Computed values

PBEsol ΔSCF on r²SCAN+rVV10 geometries gives a Si atom (bonded to N and 3 C) of intact adsorbed SiMe3(NMe2) on bare Ta(110) (coverage 0.81 per nm²) (remark: not checked against measurements) a core-level Si 2p3/2 binding-energy shift (relative to Si bonded to N and 3 C in gaseous SiMe3(NMe2), after adding the adsorbate-free surface's work function) of 0.29 eV. transition-state theory on RPBE//r²SCAN+rVV10 gives the etch step (*N)(*O)2Si(NH2) + HF(g) → (*N)(*O)SiF(NH2) + *OH (HF breaking the Si-O back bond) on amorphous Si2N2O with 1.7 NH2, 3.4 OH and 3.4 NH per nm² (at the Si that starts bonded to O at 1.63, O at 1.64, N at 1.71 and N at 1.72 Å, whose 1.63 Å bond breaks, 1.18 nm² cell) (remark: r2SCAN+rVV10 missed its lab check on barriers; its edge-sharing tetrahedra may be unusually reactive; one patch of a glass that a learned potential made; one site of one small amorphous model; the surface is metastable, as it has a lower form) a decadic logarithm of the barrier-crossing frequency per vacant site in s⁻¹ from the gas at 1 Torr and 250 °C of -4.0, a decadic logarithm of the barrier-crossing frequency per vacant site in s⁻¹ from the gas at 1 Torr and 600 °C of -1.4, a log10 of the elementary-step rate constant in s⁻¹ from the adsorbed state at T = 25 °C of -7.7, a log10 of the elementary-step rate constant in s⁻¹ from the adsorbed state at T = 250 °C of 1.3 and a log10 of the elementary-step rate constant in s⁻¹ from the adsorbed state at T = 600 °C of 6.1. r²SCAN on r²SCAN+rVV10 geometries predicts that a Si atom (in H2ISi; bonded to 2 H and I, and to Ge of the surface) of reacted SiH2I2 (split into H2ISi (on Ge) and I (on Si)) on dimerized (100) face of Si0.5Ge0.5, each dimer carrying OH on its silicon atom and H on its germanium atom, with the OH groups zigzagging from side to side along the row (areal coverage of 0.82 per square nanometer) (remark: one random arrangement of the alloy; other products may be lower) has a ground-state q_Bader(Si) of 1.87 e, a net Bader charge of the core-ionized silicon atom, core-hole charge included of 0.80 e and a number of electrons gained by the adsorbate on core-hole formation from Bader analysis, which overestimates the charge transfer of 0.69. harmonic transition-state theory on r²SCAN+rVV10//rev-vdW-DF2 gives the step with initial state cyclo[C(O)CCHCH2CHCCH2CH2]* and final state CCHCH2CHCCH2CH2CO* on Pt (111) (remark: the same calculation in rev-vdW-DF2 missed its lab check on barriers) a base-10 logarithm of the forward reaction rate constant in s⁻¹ at 200 °C of 3.8, a base-10 logarithm of the forward reaction rate constant in s⁻¹ at 300 °C of 5.5, a base-10 logarithm of the forward reaction rate constant in s⁻¹ at 400 °C of 6.7 and a lg(k_rev/s⁻¹) at 300 °C of -2.4. LAK on r²SCAN geometries gives an O atom (neighbours Ga at 1.88 Å (which has 4 O), Ga at 1.92 Å (3 O), Ga at 2.04 Å (5 O); 3.17 Å from the defect) at an O vacancy holding one H (charge 0; as H on metal; the missing O was bonded to 1 Ga and 2 Zn; nearest metals Zn at 1.6 Å, Ga at 1.9 Å, Zn at 1.9 Å, Ga at 3.3 Å and Ga at 3.4 Å) in amorphous Ga-Zn-O with Ga:Zn = 1:1 (remark: a learned potential made the glass; this form is never the stable one in HSE06) a l = 0 component of the spin population in the atom's PAW augmentation sphere of 0.005 electrons and a p-orbital spin population in the atom's PAW sphere of 0.051 electrons. RPBE-D3(0) on r²SCAN+rVV10 geometries gives one HF molecule on free-standing monolayer 1H-MoS2 with two S vacancies, one in each face and as close as they can be (remark: r2SCAN+rVV10 missed its lab check on the few such cases measured; one such state, which may not be the lowest) an energy of the dissociatively chemisorbed state relative to the isolated molecule and sheet of -0.80 eV. optB88-vdW//rev-vdW-DF2 gives N2O on acac-precovered Rh(111) (1.9 acac/nm²) (1.57 nm² cell, acac: acetylacetonate) (remark: the same calculation in rev-vdW-DF2 missed its lab check on clean surfaces; the clean surface's cell may differ in width) a weakening of adsorption relative to the clean surface (positive if weaker) of -0.15 eV. RPBE//r²SCAN+rVV10 predicts that the reaction Br(g) → Br(surface) on clean Ru(10-10) surface after uptake of 4.4 Br atoms/nm² (0.92 nm^2 surface supercell) (remark: r2SCAN+rVV10 missed its lab check; r2SCAN+rVV10's magnetism here may be an artefact) has an integral reaction energy at this coverage, averaged from zero coverage of -3.18 eV. HSE06 on r²SCAN geometries gives a Ga atom (bonded to 4 O and 1 H; to 4 O without the defect; 1.76 Å from the defect) at interstitial H (charge -1; as H on metal; nearest metals Ga at 1.7 Å, Ga at 1.8 Å, Ga at 2.6 Å, Zn at 2.7 Å and In at 3.1 Å) in amorphous mixed oxide of indium, gallium and zinc in the atomic proportions 1:4:1 (remark: such values missed their lab check; a learned potential made the glass; usually not the lowest form at this charge; the sign means little, as η is near 1) a ⁷¹Ga quadrupole coupling C_Q (eQV_zz/h) of -12.2 MHz. r²SCAN+rVV10 gives a C atom (in CO; bonded to O, and to 3 Ni of the surface) of reacted Mo(CO)6 (split into C5MoO5 (on Ni) and CO (on Ni)) on clean (111) surface of nickel (areal coverage of 1.20 per square nanometer) (remark: other products may be lower) a d(C–O) of 1.18 Å, a min. C-Ni bond length (to surface) of 1.92 Å, a maximum C–Ni bond distance to the substrate of 1.95 Å and a height relative to the topmost heavy atom of the surface before adsorption of 1.4 Å. B2GP-PLYP-D3(BJ)//ωB97X-D3(BJ) gives the gas-phase dissociative ionization e⁻ + MnCp(CO)2(NCMe) → Mn(CO)2(NCMe)⁺ (rearranged) + Cp + 2 e⁻ (NCMe: acetonitrile) (remark: not checked against measurements; the double hybrid and the other functionals disagree; spin-contaminated) a thermochemical threshold E_th(0 K) of 10.66 eV. binary-encounter-Bethe (BEB) theory on G0W0 levels//ωB97X-D3(BJ) predicts that gaseous TiOBr (name: bromooxotitanium) (remark: not checked against measurements) has an electron-impact TICS at 10 eV of 0.0586 Å², an electron-impact TICS at 12 eV of 0.693 Å², an electron-impact TICS at 15 eV of 2.45 Å², an electron-impact TICS at 20 eV of 4.79 Å², an electron-impact TICS at 30 eV of 7.59 Å² and an electron-impact TICS at 50 eV of 9.64 Å². PBEsol on HSE06 geometries predicts that Al on Ga's site next to Ti on Ga's site in beta-Ga2O3 (space group C2/m) (charge 0, spin 1/2, on the Ga site with 6 O at a mean 2.00 Å and the Ga site with 6 O at a mean 2.00 Å, about C1 symmetry, nucleus: Ti with 6 O at 1.96 to 2.15 Å, part of the defect and with the most spin) (remark: transition-metal guests' couplings missed their lab check; much of the isotropic part may be the PAW potential's error; the orbital term is left out, and may be large) has an isotropic hyperfine parameter a for ⁴⁷Ti of 17.1 MHz. PW6B95-D3(BJ)//ωB97X-D3(BJ) predicts that gaseous Ni(Me-amd)(HCOO) (Me-amd: N,N'-dimethylacetamidinate) (remark: spin-contaminated) has a singlet–triplet energy difference (triplet minus singlet) of 9.0 kJ/mol. r²SCAN gives a gold-on-nitrogen substitution in N3Nb4 (space group I4/mmm, tetragonal) (energetically preferred site among the inequivalent ones) (remark: not checked against measurements) a heat of solution of gold (references: bulk Au, N2) of 7.94 eV. PBE0-D3(BJ)/SMD//B3LYP-D4 predicts that aqueous Al-N scission with the HF/H3O⁺ pair as the etchant (AlCl2(H2O)-NHAl(OH)2(H2O) cluster for AlN) (reactants plus 3 explicit H2O, preformed etchant complex conc. 1 M, incoming group attaches to the metal first) (remark: this method missed its lab check; the change with temperature is unreliable; the metal has fewer neighbors than in many solids, so may react far more easily than its film; the metal may hold too few waters; ωB97M-V's barriers on metals are below measured ones; forms with a further bridge, which can be much lower, were left out) has a base-10 logarithm of the per-bond Eyring rate in s⁻¹ at 80 °C and a pre-associated etchant concentration of 1 mol L⁻¹ of 5.0. r²SCAN gives Si on Hf's site next to a vacancy of O in HfZrO4 (space group Pc) (polar orthorhombic phase, Hf and Zr in alternate (001) planes, charge +2, at a 3-fold site of O, C1 symmetry, local vibrational mode: the 2nd highest of 2) (remark: its lab check passed, but had no case like this; may lie within the host's longitudinal optical band) a change in harmonic wavenumber when the defect's silicon-28 atom is replaced by silicon-30 of -8.8 1/cm and a harmonic wavenumber shift Δν for ¹⁸O-for-¹⁶O substitution at one oxygen atom 1.68 Å from the defect's silicon of -8.6 1/cm. HSE06-D3(BJ)//r²SCAN+rVV10 predicts that the reaction NH2(g) + H* → NH3(g) (abstraction by a radical) at a surface Si atom on H-covered 3C-SiC(001)-2×1 (1.52 nm² cell) (remark: r2SCAN+rVV10 missed its lab check on barriers; a higher saddle may lie on the way) has a transition-state energy relative to the separated reactants of -0.08 eV and an E_a,rev (from adsorbed products) of 1.15 eV. RPBE gives O2Zr (space group P21/c, monoclinic) (monoclinic baddeleyite phase, a < b < c, β = 99°, sheared on the (110) plane in the [00-1] direction, other stresses relaxed to zero) (remark: not checked against measurements) an engineering shear strain at peak shear stress of 7.0 %. r²SCAN gives one impact of a neutral 25 eV Cl atom on free sheet of graphene (at normal incidence, lateral offsets 1.10 Å and 1.11 Å from two C atoms at the top, surface at 0 K, at F_max on the projectile) (remark: not checked against measurements; one trajectory, not a mean) a potential energy V (zero for the slab at rest with the projectile far away) of 13.77 eV. HSE06 on r²SCAN geometries gives an O atom (bonded to 3 Ga; 3.97 Å from the defect) at an O vacancy (charge 0; the missing O was bonded to 2 Ga and 1 Zn; nearest metals Ga at 1.4 Å, Zn at 1.7 Å, Ga at 1.8 Å, Zn at 3.3 Å and Ga at 3.5 Å) in amorphous Ga-Zn-O with Ga:Zn = 2:1 (remark: such values missed their lab check; a learned potential made the glass) a ¹⁷O C_Q of 5.31 MHz. optB88-vdW on rev-vdW-DF2 geometries predicts that an ordered monolayer of the thiol C12H26S (R-SH → RS* + ½ H2, R = dodecyl) on (111) face of bare palladium (Γ = 5.09 molecules nm⁻², 1/cell) (remark: not checked against measurements; r2SCAN+rVV10's magnetism here may be an artefact) has a ΔE_rxn per molecule (vs uncoated surface + gas, negative if favourable) of -2.66 eV. RPBE//rev-vdW-DF2 gives the step with initial state cyclo[CCCH2CHCCCHCH]* and final state CCH2CHCCCHCHC* on Ir (100) a reaction barrier measured from the adsorbed reactant of 1.22 eV. HSE06 predicts that a Ga atom (bonded to 3 N at 1.87 to 1.88 Å and 1 H at 1.93 Å; bonded to the added H; 3.3 Å into the GaN from the interface at the N face (000-1) of GaN) at interstitial H (charge +1; 5.2 Å into the GaN from the interface at the N face (000-1) of GaN) in a stack of Si3N4/GaN stack with interfaces on the polar GaN faces (remark: one small model of the interface) has a ground-state intrinsic atomic orbital (IAO) charge on the gallium atom of 0.87 e.